Calculated properties

Compound	System	Method	Remark	Quadrupole coupling C_Q of ¹⁷O [MHz]
InGaZnO4 (amorphous, quench rate = 270 K/ps)	O atom (bonded to 1 In, 1 Ga and 2 Zn; 2.51 Å from the defect) at an O vacancy holding two H (charge +2; as one H on metal and a hydroxyl; the missing O was bonded to 2 In and 2 Ga; nearest metals Ga at 1.8 Å, In at 2.0 Å, Ga at 2.4 Å, In at 2.6 Å and In at 3.7 Å)	HSE06 on r2SCAN geometries	such values missed their lab check; a learned potential made the glass	4.66